DFT results

formula & symmetry & case & method & result \\
\hline
CsCl-type BeFe & - & spin polarisation off & r2SCAN & density 6.22 g/cm³; cohesive energy 3.96 eV/atom; states at Fermi level 1.577 per eV per atom \\
Fe2AlO6 & P321 & - & r2SCAN & density 4.88 g/cm³; energy above competing phases 115 meV/atom; cohesive energy 5.08 eV/atom; states at Fermi level 0.06 per eV per atom \\
MgCdPo2 & R3m & - & r2SCAN & density 6.13 g/cm³; energy above competing phases 4 meV/atom; cohesive energy 2.35 eV/atom \\
BaRh4Sb12 & Im-3 & - & r2SCAN+rVV10 & density 8.07 g/cm³; energy above competing phases 12 meV/atom; cohesive energy 3.98 eV/atom; states at Fermi level 0.46 per eV per atom \\